| Formula | Case | Theory | Remark | ¹⁷⁷Hf HFC principal value Aii (lowest in magnitude) [MHz] | ¹⁷⁷Hf principal hyperfine coupling constant (middle by magnitude) [MHz] | ¹⁷⁷Hf HFC principal value Aii (greatest in magnitude) [MHz] |
|---|---|---|---|---|---|---|
| monoclinic HfO2 | S-Zr pair (S_O–Zr_Hf), charge -1, spin 1/2, on the O site with 3 Hf at a mean 2.08 Å, about C1 symmetry, nucleus: Hf with 7 O at 2.05 to 2.26 Å, 5.6 Å from the atom with the most spin | HSE | hardly checked against measurements for such a metal; the isotropic part lacks core polarization | 6.18 | 6.58 | 6.74 |